Computed values

YbIn<sub>3</sub>(111) slab [#221], 7.9 Å thick layer; DFT-r2SCAN; work function: 3.7 eV
TaPt<sub>2</sub>SSe<sub>5</sub> [#8], sheet, 2L; SG4 (remark: doubtful); work function: 4.3 eV
LaPdGa2Si [Imm2], (100) surface, 4.2 Å film; DFT-r2SCAN; work function: 3.9 eV
Nb3Pd2 [I4/mmm], (101) surface, 5.5 Å film; optB88-vdW; work function: 4.5 eV